Calculated properties

Calculations on ordered TaAs$_{0.5}$P$_{0.5}$ (Imm2, no. 44) (-2.25% biaxial strain in (001), no Poisson relaxation) with PBE+SOC yield a theoretical bandgap energy of 0.00 eV. Calculations on the tin cadmium oxide Sn$_5$CdO$_6$ (P4mm, no. 99) with LDA yield a theoretical bandgap energy of 0.00 eV.